cleavage of chlorine from surface-bound SiClF2, with SiF2 and Cl both staying adsorbed, on CoSi2(111) terminated by silicon by rev-vdW-DF2 (remark: this method missed its lab check) -> forward activation barrier from the adsorbed reactant 0.42 eV
gaseous La(CF3), name: (trifluoromethyl)lanthanum by ωB97M-V//ωB97X-D3(BJ) (remark: not checked against measurements; spin-contaminated) -> AEA (anion rearranges) 2.43 eV
Si(001)-(2×1):H surface, apart from the reacting sites, reaction PH2C(CH3)3(g) → PHC(CH3)3* + H* (dissociative adsorption) at the two atoms of one dimer (bare Si and bare Si), A = 2.36 nm² per surface cell by rev-vdW-DF2//r2SCAN+rVV10 (remark: not checked against measurements) -> E_ads before reaction (negative = bound) -1.48 eV, reaction energy relative to the separated reactants -2.41 eV
Cu (space group Fm-3m, cubic), glide on (111) with slip vector 1/6[11-2], 2% biaxial tensile strain in the plane by r²SCAN -> magnitude of the slip displacement vector 1.489 Å
monoclinic HfO2 (space group P21/c), vacancy of Hf next to interstitial H, charge -1, at a 3-fold site of O, C1 symmetry, local vibrational mode: the highest of 3, mainly a stretch of O-H by r²SCAN (remark: the structure may be metastable in r2SCAN; the structure changed as it relaxed) -> anharmonic fundamental frequency in the independent-mode approximation 3444 cm^-1, first-overtone band position including anharmonicity 6696 cm^-1, anharmonic v = 0 → 1 transition wavenumber on deuteration (H → D) 2545 cm^-1, hydrogen-to-deuterium ratio of anharmonic vibrational wavenumbers 1.353, relative anharmonic correction to the harmonic frequency -5.1 %
ALD surface step Si2H6* + F* → SiH3SiH2* + HF* on Ir(111) with 7.8 nm⁻² of preadsorbed F, in-plane cell area 1.03 nm² by harmonic transition-state theory on r2SCAN+rVV10//rev-vdW-DF2 (remark: the same calculation in rev-vdW-DF2 missed its lab check on clean surfaces' barriers; an adsorbed state may be short-lived; only a state on top of the layer, and a chemisorbed one may have been missed; it may split as it lands; only an estimate, as no saddle converged; may be too fast, as any rise to the separated fragments isn't counted; a reactant or product has no intact minimum) -> log10 of the forward rate coefficient in s⁻¹ per surface site at 200 °C, for unit coverages of the reactants 13.0, log10 of the forward rate coefficient in s⁻¹ per surface site at 300 °C, for unit coverages of the reactants 13.1, log10 of the forward rate coefficient in s⁻¹ per surface site at 400 °C, for unit coverages of the reactants 13.1
Y_Zr + V_O complex at the (100)-plane 180° domain wall in Pca2₁ orthorhombic ZrO2, with the tetragonal pattern reversed and the polar layers in register, charge +1, defect at (0, 0, 0) and (0.25, -0.25, 0.25) of the non-polar parent's cell, 3-fold O site, one defect per 51 Å² of wall by r2SCAN+rVV10 (remark: the defect changes its form as the wall passes) -> d_min(Y) at the lowest-energy domain-wall site 2.15 Å, Bader partial charge of the yttrium atom at its most favorable site at the domain wall 2.24 e, shortest bond length of Y in the energetically favoured domain 2.11 Å, Bader charge of Y in its preferred domain 2.22 e
one Mo atom on free-standing pristine monolayer 1H-MoS2, at 4% biaxial tension by RPBE on r2SCAN+rVV10 geometries (remark: the same calculation in r2SCAN+rVV10 missed its lab check; may not be converged) -> ETS − E_free atom for penetration through the sheet -0.98 eV
gaseous Mg(OH)(OMe)⁺, doublet, cation of: hydroxo(methoxo)magnesium by ωB97X-D3(BJ) -> shortest central atom–ligand distance d(Mg–O) 1.718 Å, maximum centre-to-ligand Mg–O distance 1.962 Å, bond angle ∠(O–Mg–O) 178 deg
one H sitting in an O vacancy of amorphous Ga-Zn oxide having Ga:Zn = 1:2, charge: -1, H–Ga bond: 1.56 Å, nearest O to H: 2.47 Å by r²SCAN (remark: a learned potential made the glass; this method's wavenumbers just missed their lab check) -> highest H vibrational frequency in the harmonic approximation 1862 cm^-1, Bader atomic charge of H -0.41 e
Rh(C2H4)2 on Al/Rh-terminated RhAl(110) by rev-vdW-DF2 -> minimum bond length from adsorbed-species rhodium to surface aluminum 2.38 Å, shortest Rh(adsorbate)–Rh(surface) bond length 2.82 Å, longest Rh-C bond length in the adsorbate 2.25 Å, max. C-C bond length (adsorbate) 1.40 Å
amorphous SiO2 with 4.1 OH per nm², reaction [C5H13O2Si]* + Ru(tmm)(CO)3 → [C5H13O2Si]Ru(tmm)(CO)2* + CO (Ru(tmm)(CO)3 = tricarbonyl(trimethylenemethane)ruthenium) at a full inhibitor layer of trimethoxy(propyl)silane (bound by Si(nPr)(OMe)3 + H* → SiC5H13O2* + CH4O; 2.8 per nm²), less one molecule per cell,, 1.45 nm² cell, gas at 10 Pa by transition-state theory on r2SCAN+rVV10 (remark: not checked against measurements; an unconfirmed saddle; one patch of a glass that a learned potential made; the slab has a lower form; with estimated vibrations) -> log10 of the net rate per site in s⁻¹ at 150 °C, ignoring competing reactions -17.4, log10 of the net rate per site in s⁻¹ at 250 °C, ignoring competing reactions -14.4, log10 of the net rate per site in s⁻¹ at 350 °C, ignoring competing reactions -12.3
the reaction Cu(CH3N(CH3)CH2CH(CH2)O)(dmap)* → Cu(dmap)* + CH3N(CH3)CH2CH(CH2)O* on Al-terminated θ-CuAl2(001), dmap: 1-dimethylamino-2-propoxide by harmonic transition-state theory on r2SCAN+rVV10//rev-vdW-DF2 (remark: the same calculation in rev-vdW-DF2 missed its lab check on barriers; a bond is so stretched that an adsorbate may be little more than its pieces; the barrier may be too low, as DFT didn't follow the whole path) -> log10(kf/s⁻¹) at 200 °C 8.6, log10(kf/s⁻¹) at 300 °C 9.3, log10(kf/s⁻¹) at 400 °C 9.8
aqueous reaction of the HF2⁻ ion with Ti(OH)3–OSi(OH)3 (a molecular model of titanium silicate) to cleave the Ti–O linkage, 3 additional explicit water molecules, 1 M etchant, pathway in which the metal first binds the incoming group by r2SCAN-D4/SMD//B3LYP-D4 (remark: this method missed its lab check; the metal has fewer neighbors than in many solids, so may react far more easily than its film; the metal may hold too few waters; ωB97M-V's barriers on metals are below measured ones; forms with a further bridge, which can be much lower, were left out) -> Gibbs free energy barrier at 25 °C (largest rise from the reactants or any preceding minimum) 42.3 kJ/mol, log10 k (Eyring, per bond, k in s⁻¹, 25 °C, 1 M etchant) 5.4
O-site N in amorphous In-Zn mixed oxide ([In]:[Zn] = 1:2), for EF at the conduction band minimum and ½N2 and ½O2 reservoirs, at the oxygen site formerly bound to zinc at 1.96 and 2.03 Å and indium at 2.06 and 2.46 Å by HSE (remark: a learned potential made the glass; not checked against measurements, and a related check on crystals missed; a single hole may be bound too weakly; one site in one model) -> formation energy at charge 0 4.56 eV
gas-phase reaction WCl5(OiPr) → WCl4(OiPr) + Cl by a collision-limit estimate on ωB97M(2)//PBE0-D3(BJ) (remark: not checked against measurements) -> upper bound on log10(k∞/s⁻¹) at 200 °C -7.6, upper bound on log10(k∞/s⁻¹) at 300 °C -3.4, upper bound on log10(k∞/s⁻¹) at 400 °C -0.3
cleavage of fluorine from surface-bound SiFI, with SiI and F both staying adsorbed, on NbSi2(10-12) terminated by silicon by RPBE//rev-vdW-DF2 (remark: not checked against measurements; a pose with a barely broken bond is lower) -> ΔE_rxn (species adsorbed separately) -0.42 eV
LaAlO3 glass, reaction La-O + NH3 → La-NH2 + H-O of one molecule with one La-O bond, one bond chosen for a low-lying TS, d(La–O) = 2.28 Å, ∠La–O–La = 103° and 114° from this bond, 6 O on the attacked La, 3 La on the leaving O by rev-vdW-DF2 on r2SCAN+rVV10 geometries (remark: barely checked against measurements; a learned potential made the glass; other bonds change too; probably about 0.2 eV too low, to judge by coupled cluster on molecules; the search is unsure in glasses with a metal; the attacked bond doesn't fully break) -> energy of the activated complex relative to the free gas and the bare glass -0.16 eV, barrier to reaction from the molecule's energetically most favourable state beside the bond 0.56 eV
surface reaction C2H5(ads) + O(ads) → CH3CH(ads) + OH(ads) on Ni(111) by rev-vdW-DF2 (remark: not checked against measurements) -> ΔE_rxn (species adsorbed separately) -0.05 eV
PbH⁻ + H dissociation channel of electron attachment to an isolated PbH2 molecule by ωB97M-V//ωB97X-D3(BJ) (remark: not checked against measurements) -> 0 K thermochemical threshold energy 1.39 eV
W–Os pair (neutral atoms, isolated), lowest of the calculated electronic states by scalar-relativistic r2SCAN -> energy of the second-lowest electron configuration found relative to the lowest at r = 0.45 Å 0.36 eV, energy of the second-lowest electron configuration found relative to the lowest at r = 0.5 Å 0.68 eV, energy of the second-lowest electron configuration found relative to the lowest at r = 0.6 Å 0.14 eV, energy of the second-lowest electron configuration found relative to the lowest at r = 0.7 Å 0.62 eV, energy of the second-lowest electron configuration found relative to the lowest at r = 0.9 Å 0.23 eV, energy of the second-lowest electron configuration found relative to the lowest at r = 1 Å 0.36 eV
polar orthorhombic (Pca21) Hf0.5Zr0.5O2 with La on 3.12% of the cation sites, Sc on 3.12% of the cation sites and compensating vacancies on 1.56% of the O sites, stress-free, one quasi-random Hf15Zr15LaScO63 cell, single domain, axis 1 the long one and 3 along the polarization as counted from fluorite by GGA-PBEsol (remark: not checked against measurements) -> elastic tensor component C11 361 GPa, elastic tensor component C22 362 GPa, elastic tensor component C33 361 GPa, elastic tensor component C23 120 GPa, elastic tensor component C13 113 GPa, elastic tensor component C12 142 GPa
amorphous Al2O3 surface with 7.2 F atoms per nm², (dimethylamino)trimethylsilane adsorbed, A = 1.11 nm² per cell by HSE06-D3(BJ)//r2SCAN+rVV10 (remark: not checked against measurements; one patch of a glass that a learned potential made; the slab has a lower form) -> molecular ΔE_ads (negative for binding) -1.92 eV
surface reaction MoO(ads) → Mo(ads) + O(ads) on Si-terminated Mo3Si(110) by r2SCAN+rVV10//rev-vdW-DF2 (remark: this method puts whole depositions too far uphill) -> ΔE_rxn (species adsorbed separately) 0.66 eV
bare anatase-phase TiO2 (101) substrate, surface Ti atom (bonded to 6 O; 1.4 Å below the surface's top heavy atom; one of 6 alike) by r2SCAN ΔSCF on r2SCAN+rVV10 geometries (remark: its calibration, in a metal, may not carry over; less sure for a transition metal in a compound) -> Ti 2p3/2 XPS binding energy on the vacuum scale with single-line experimental calibration 463.46 eV
Pt3Bi2Se2 (space group I213, cubic), r2SCAN-optimized geometry by HSE06 + Boltzmann transport with a constant mean free path (remark: not checked against measurements) -> transverse Lorentz-force magnetoresistance Δρ/ρ (mean over three axes, B × MFP = 100 T nm) 1.2 %, transverse Lorentz-force magnetoresistance Δρ/ρ (mean over three axes, B × MFP = 1000 T nm) 56 %, longitudinal Lorentz-force magnetoresistance Δρ/ρ0 (three-axis mean, B × mean free path = 100 T nm) 0.68 %, longitudinal Lorentz-force magnetoresistance Δρ/ρ0 (three-axis mean, B × mean free path = 1000 T nm) 21 %
the reaction MoCl4(g) + 2 CH3CH(CH3)OH(g) → Mo(s) + 2 CH3C(CH3)O(g) + 4 HCl(g) by ωB97M-V with measured sublimation enthalpies (remark: this method missed its lab check) -> ΔH_rxn(298 K) 0.64 eV
SiF3I(ads) → SiF3(ads) + I(ads) on hexagonal MoSi2(10-11) (Si termination) by rev-vdW-DF2 -> dTS(Si-I), breaking bond 2.57 Å, imaginary frequency of the transition state (magnitude, rigid slab) 71 cm^-1, net atomic Bader charges summed over the adsorbate in the transition state -0.13 e, ΔZPE‡ (forward) -0.02 eV
amorphous InGaZnO4 with a low mass density of 4.75 g cm⁻³, Ga atom (bonded to 4 O at 1.82 to 2.02 Å), defect-free, melt-quenched sample 2 by HSE06 on r2SCAN geometries (remark: such values missed their lab check; a learned potential made the glass) -> ⁷¹Ga quadrupole coupling constant (C_Q) 28.6 MHz
LiBaGe2 (space group Pnma, orthorhombic), r²SCAN meta-GGA geometry, axes labelled c, a, b from longest to shortest by r²SCAN -> ⟨vF⟩ 6.58 ×10⁵ m/s
a-InGaZnO (In:Ga:Zn = 1:3:2), Ga atom (bonded to 4 O; 3.96 Å from the defect) at interstitial H (charge -1; as a hydroxyl; nearest metals Ga at 2.3 Å, Zn at 2.6 Å, Ga at 2.7 Å, Zn at 2.9 Å and Zn at 3.3 Å) by r²SCAN (remark: such values missed their lab check; a learned potential made the glass; metals trap two of the electrons, and in HSE06 such forms are almost never as stable as charge +1) -> ⁷¹Ga quadrupole coupling constant (C_Q) 17.4 MHz, electric field gradient asymmetry parameter 0.68
reaction cyclo[C(C(C)2)CCC(CH3)(O)CHCH]* → cyclo[C(CC)CCC(CH3)(O)CHCH]* + C* on Ru(10-11) by harmonic transition-state theory on RPBE//rev-vdW-DF2 -> log10(kf/s⁻¹) at 200 °C 5.9, log10(kf/s⁻¹) at 300 °C 7.3, log10(kf/s⁻¹) at 400 °C 8.2, log₁₀(k_−1/s⁻¹), reverse step, per site with θ = 1 for each reacting adsorbate, T = 300 °C 0.1